Calculated properties

We ran r2SCAN ΔSCF on a Zn atom (neighbours O at 1.92, 1.95, 1.95 and 2.20 Å; nearest metal Zn at 2.83 Å) in low-density non-crystalline InGaZnO<sub>4</sub> (mass density 5.24 g/cm³) (no defects, quench #8) (remark: not checked against measurements; a learned potential made the glass) and found that its zinc 2p core-level binding energy minus its mean value in the film without defects is -0.11 eV.